Calculated properties

Crystal	Space group	expt.	Method	Remark	Bulk modulus K [GPa]
Mg₄SnGeO₈	P3m1	-	DFT-PBEsol	-	107
Ag₂CdZn₃Al₂S₈	P1	-	DFT-PBEsol	-	73
GeZr₂O₆	Cm	-	DFT-PBEsol	-	145
2H-AlP	-	AlP (F-43m): bulk modulus = 95 GPa	DFT-r2SCAN	-	91
Cs2TeBr4I2	I4/mmm	-	HISS	-	9
Li₂Sr₂PAs	P6̄m2	-	PET-OMat-S (machine-learned potential)	-	41
Hf3ZrN4	Cmmm	-	MACE-MPA-0 (machine-learned potential)	-	272
Mn₃HgTe₄	Pm	-	SevenNet-l3i5 (machine-learned potential)	not the ground state	34
YBiO₂I₂	P4mm	-	rVV10	-	37
V₂CSi	Pmn2₁	-	DFT-PBEsol	-	184
Nb₂PtNi	I4/mmm	-	PET-OMat-S (machine-learned potential)	-	201
Rb₃WO₃F₃	R3	-	optB88-vdW	-	38